Within r²SCAN+rVV10, the band of the bend of OH bonded to Ga and In (mixed with the bend of OH bonded to two Zn; the lower in wavenumber of 2 such; one mode per cell) at the reacting site before the step O-SiH3* + H2O → O-SiH2(OH)* + H2 (earlier: SiH3(NiPr2) binds at O-H and loses NiPr2 as HNiPr2) on a-InGaZnO4 (6.9 OH/nm²) (1.2 nm² cell) (remark: one small patch, and a learned potential made the glass) is found to have a relative weight of the specified vibration in the band of 76 %.
Within transition-state theory on HSE06//r²SCAN+rVV10 with r²SCAN+rVV10's prefactor, an individual Ag atom on an uncovered InAs(110) substrate (remark: the same calculation in r2SCAN+rVV10 missed its lab check on barriers) is found to have an adatom hop rate per path along the easy diffusion direction at 25 °C of 6.8e+07 s⁻¹, an adatom hop rate per path along the easy diffusion direction at 100 °C of 5e+08 s⁻¹, an adatom hop rate per path along the easy diffusion direction at 250 °C of 4.9e+09 s⁻¹ and an adatom hop rate per path along the easy diffusion direction at 400 °C of 1.8e+10 s⁻¹.
Within binary-encounter-Bethe (BEB) theory on G0W0 levels//ωB97X-D3(BJ), gaseous Hf(OH)3 (name: trihydroxohafnium) (remark: not checked against measurements) is found to have a total electron ionization cross section at 50 eV of 10.6 Å², a total electron ionization cross section at 70 eV of 11.3 Å², a total electron ionization cross section at 100 eV of 11.3 Å², a total electron ionization cross section at 200 eV of 9.30 Å², a total electron ionization cross section at 500 eV of 5.66 Å² and a total electron ionization cross section at 1000 eV of 3.49 Å².
Within HISS, gallium vacancy in the vicinity of the interface between a pseudomorphic Al0.5Ga0.5N layer and GaN(0001) (1.6 Å into the Al0.5Ga0.5N from interface 1, the Ga face, (0001), of GaN against Al0.5Ga0.5N, at a site bonded to 4 N) (remark: one site in one model; a broken-symmetry spin state; the same calculation in HSE06 missed its lab check) is found to have a disproportionation energy U_eff for 2 D^q → D^(q+1) + D^(q−1), q = 0 of 0.31 eV.
A C atom (in C5H12CuSi; bonded to H, C, Si and Cu) of the adsorbed product of the step O-H* + Cu(hfac)(vtms) → O-Cu(vtms)* + Hhfac (vtms = vinyltrimethylsilane) on hydroxylated m-HfO2(-111) with terminal and bridging OH coverages of 2.3 and 2.3 nm⁻² (coverage 0.76 per nm²) was studied in r²SCAN+rVV10 (remark: the product may have lower forms), where its C–H bond length equals 1.09 Å, its carbon–carbon bond length equals 1.40 Å, its C–Si bond length equals 1.88 Å, its C–Cu bond length equals 1.96 Å and its height z (z = 0 at the top heavy atom of the adsorbate-free surface) equals 2.2 Å.
Within HSE06 on r²SCAN geometries, GaSb (F-43m) with Si on 6.25% of the Sb sites (1.1×10²¹ cm⁻³) (periodic array of neutral dopants, at the undoped r2SCAN+rVV10 lattice, no spin-orbit coupling) (remark: this method missed its lab check) is found to have an increase in the optical gap ΔE_g,opt of 0.661 eV, an optical effective mass of the valence-band holes of 0.351 m_e and an ω_p (unscreened) of 2.08 eV.
Within r²SCAN+rVV10, octafluorocyclobutane adsorbed on GaN(0001), with OH on three in four of the top Ga atoms and H2O on the rest (coverage 0.95 per nm², intact) (remark: the slab has an unscreened polarization field; the surface is metastable, as it has a lower form) is found to have a shortest non-bonded adsorbate F to surface H distance of 2.33 Å and a largest-magnitude change in C-F bond length on adsorption (signed) of 0.010 Å.
Within r²SCAN+rVV10, an unsupported 6-cation-layer (100) slab cleaved from ferroelectric o-Hf0.5Zr0.5O2 (Pca21) (polar axis c, Hf and Zr in alternate planes, 1×2 cell, bare, doped with 1 Be for Hf and 1 O vacancy per 51 Å² cell, dopants in the middle layers) (remark: not checked against measurements; the doped film is only metastable; includes a rearrangement of a face; its sign can depend on which middle layer the dopants took) is found to have a dopant-induced change in the vacuum energy difference across the slab (surface with higher E_vac before doping minus the opposite surface) of 0.61 eV.
Within DFT-r2SCAN, C_{Si}-Mg_{Si} in 4H-SiC in P63mc (on the quasi-cubic site of Si and the quasi-cubic site of Si, net spin 1 μB at charge -1 and 0 μB at charge -2) (remark: other motions may carry the capture; such barriers missed their lab check, and real ones can be far lower) is found to have a ΔE_b for h⁺ capture (Marcus), initial charge state -2 of 0.47 eV.
Within optB88-vdW on rev-vdW-DF2 geometries, an ordered monolayer of the thiol C2H6S (R-SH → RS* + H*, R = ethyl, H* on a surface anion) on clean rutile TiO2 (110) surface (remark: not checked against measurements; sensitive to the slab's thickness; a small difference, which magnifies errors; at one density or more, protons moved, so the layer isn't quite the equation's product) is found to have a ΔE_rxn per additional molecule for a coverage change from 2.61 to 3.49 nm⁻² (exothermic if negative) of -1.0 eV.
the gas-phase oxidative addition Rh(hfac)(CO) + N2H4 → Rh(hfac)(NH2)2(CO) (hfac: hexafluoroacetylacetonate) was studied in ωB97X-D3(BJ), where its length of the broken N–N bond at the product geometry equals 3.19 Å, its Mayer BO of the ruptured N-N bond at the product geometry equals 0.08, its d(Rh-N), shorter new bond, product equals 1.91 Å, its Mayer BO of the shorter new Rh-N bond in the product equals 1.17, its equilibrium Rh-N distance of the longer new bond in the product equals 1.97 Å and its Mayer bond index of the longer new Rh–N bond in the product equals 1.13.
Cleavage fracture on (111) planes in BeTe in F-43m (cut between atomic planes 2.45 Å apart, with Be outermost on one side and Te on the other) was studied in DFT-r2SCAN (remark: may depend on the slab's thickness; on a k-mesh that may miss the band edges), where its theoretical energy gap E_g after rigid separation to a large distance equals 0.00 eV.
Within DFT-HSE06, one added water molecule (whole or as two hydroxyls) in amorphous Ga-Zn oxide (Ga:Zn = 1:1) (at a site beside a void where it rests at charge 0 as two hydroxyls, with O bonded to Zn at 2.01 Å, Zn at 2.04 Å, Zn at 2.07 Å, and O bonded to Zn at 1.95 Å, Zn at 1.97 Å, Zn at 2.15 Å, Fermi level at the conduction band minimum, against water vapour) (remark: a learned potential made the glass; not checked against measurements, and a related check on crystals missed; without dispersion; one site in one model; includes a lasting rearrangement of the glass) is found to have a formation energy at charge 0 of -1.39 eV.
oxygen interstitial defect in amorphous In-Ga-Zn oxide of metal composition In:Ga:Zn = 2:1:1 (at a site where it rests at charge 0 as a peroxide ion, with O bonded to Ga at 2.01 Å, In at 2.18 Å, and O bonded to In at 2.20 Å, In at 2.21 Å, In at 2.60 Å) was studied in DD-PBE0 (remark: a learned potential made the glass; not checked against measurements, and a related check on crystals missed; a single hole may be bound too weakly; one site in one model; includes a lasting rearrangement of the glass), where its effective correlation energy U equals -0.91 eV.
An added N atom (bonded to 5 Al at 1.84 to 2.23 Å; 5.4 Å into the amorphous Al2O3 from the interface) at an O vacancy with added N (charge -1; 5.4 Å into the amorphous Al2O3 from the interface) in a stack of amorphous InGa3Zn2O8 capped with amorphous Al2O3 was studied in r²SCAN ΔSCF on HSE06 geometries (remark: atoms' shifts narrowly missed their lab check; one small model of the interface; includes a wider rearrangement of the stack), where its core-level N 1s binding energy (on a scale that puts the mean O 1s line of the amorphous Al2O3 at 531 eV, calibrated to one measured line of each element) equals 396.16 eV.
the intermediate in the aqueous oxidation of the Si-H bond of SiH2(GeH3)-H (a cluster model of SiGe) by H2O2 with F⁻ (3 further explicit waters, etchant at 1 mol/L, its parts already together, multistep oxidation; at this point: adduct) was studied in ωB97M-V/SMD//B3LYP-D4, where its Si-H Wiberg bond order (bond to the leaving group) equals 0.90, its intrinsic atomic orbital partial charge on the central silicon atom equals 0.67 e, its leaving H atom charge (IAO) equals -0.19 e and its Wiberg index of the Si–O bond just formed equals 0.36.
Within DFT (LDA), rock salt AlN with Be on 12.5% of the cation sites and Ge on 12.5% of the cation sites (stress-free, one quasi-random Al36Be6Ge6N48 cell) (remark: not checked against measurements) is found to have an a of 4.011 Å.
Within rev-vdW-DF2, an ordered monolayer of the amine C4H11N (R-NH2 → RNH2*, R = butyl) on clean Pt(111) (3.75 molecules per nm², 1 per cell) (remark: this kind of calculation missed its lab check; such tilts were far too large) is found to have a tail tilt angle θ from the surface normal of 60 deg.
Within RPBE on r²SCAN geometries, Os on Al's site in Al3Sc in Pm-3m (rich limits set by the pure elements or spontaneous vacancies, ignoring other compounds) (remark: not checked against measurements) is found to have a solution energy of Os under Al-rich conditions, relative to bulk Os of -0.14 eV and a solution energy of Os under Sc-rich conditions, relative to bulk Os of -0.72 eV.
subsurface P interstitial in Rh(100) (1.7 P atoms/nm², most stable site 2.15 to 4.3 Å deep) was studied in rev-vdW-DF2 (remark: a host atom moved far off its site), where its P local vibrational mode (LVM) frequency, lowest of three, host frozen equals 320 cm-1, its vibrational wavenumber of P in the frozen host (intermediate mode of three) equals 321 cm-1 and its vibrational wavenumber of P in the frozen host (highest of its three modes) equals 447 cm-1.
the aluminum silicate model compound SiF3-OAl(OH)2(H2O) undergoing neutral Si–O hydrolysis in aqueous medium (3 further explicit waters, in pure water, associative path) was studied in PBE0-D3(BJ)/SMD//B3LYP-D4 (remark: this method missed its lab check; the metal has fewer neighbors than in many solids, so may react far more easily than its film; the metal may hold too few waters; forms with a further bridge, which can be much lower, were left out), where its Gibbs free energy barrier at 25 °C (largest rise from the reactants or any preceding minimum) equals 45.1 kJ mol⁻¹ and its log10 of the reaction rate per bond in 1/s from the Eyring equation for pure water at 25 °C equals 4.9.
MoO2Br2(ads) → MoOBr2(ads) + O(ads) on Mo3Si(110) (Si termination, Cl precoverage 7.4 nm⁻²) (1.35 nm² cell) was studied in r²SCAN+rVV10//rev-vdW-DF2 (remark: the same calculation in rev-vdW-DF2 missed its lab check on clean surfaces' barriers; the saddle has no imaginary mode on a rigid slab; the layer rearranges into a higher form than its reference, and a lower one may exist), where its transition-state level on the energy profile, with the gas-phase reactant as zero equals -0.96 eV.
An O atom (bonded to 1 In, 1 Ga and 1 Zn; 3.77 Å from the defect) at an O vacancy (charge +2; the missing O was bonded to 1 In, 1 Ga and 1 Zn; nearest metals Ga at 2.1 Å, Zn at 2.1 Å, In at 2.2 Å, Ga at 3.1 Å and Ga at 3.3 Å) in amorphous multicomponent oxide with In, Ga and Zn cations in a mole ratio of 3:2:1 was studied in LAK on r²SCAN geometries (remark: such values missed their lab check; a learned potential made the glass), where its C_Q(¹⁷O) equals 4.80 MHz.
Within DFT-HSE06, In on Si's site near the interface of SiO2 on Si0.75Ge0.25(001) strained to Si (3.5 Å into the Si0.75Ge0.25 from interface 1) (remark: one site in one model; shallow levels aren't counted) is found to have a stable charge state across the Si0.75Ge0.25 band gap of -1 e.